Q: What does transition-state theory on r²SCAN+rVV10 give for tetrakis(ethylmethylamido)hafnium adsorbed on a full inhibitor layer of butylphosphonic acid (bound by BuPO3H2 + OH* → PC4H10O3* + H2O; 3.4 per nm²), less one molecule per cell, on amorphous SiO2 with 4.1 OH per nm² (1.45 nm² cell) (remark: not checked against measurements; one patch of a glass that a learned potential made; the slab has a lower form; with estimated vibrations)?
A: The Arrhenius desorption activation energy of the intact molecule at 250 °C is 1.50 eV, the log₁₀ of the Arrhenius prefactor for desorption of the intact molecule, in s⁻¹, at 250 °C is 24.8, the log10 of the first-order rate constant for molecular desorption in s⁻¹ at 150 °C is 6.9, the log10 of the first-order rate constant for molecular desorption in s⁻¹ at 250 °C is 10.4 and the log10 of the first-order rate constant for molecular desorption in s⁻¹ at 350 °C is 12.7.